Q: What does PBEsol ΔSCF on r2SCAN+rVV10 geometries give for a C atom (in C9H27N3Sn; bonded to 3 H and C; one of 2 alike) of reacted Sn(iPr)(NMe2)3 (turned into C9H27N3Sn (with H2 from the slab, on O)) on α-cristobalite SiO2(101) with 4.9 single silanols per nm² (coverage 0.61 per nm²) (remark: not checked against measurements; other products may be lower)?
A: The core-level C 1s binding-energy shift (relative to C bonded to 3 H and C in gaseous Sn(iPr)(NMe2)3) is -0.06 eV.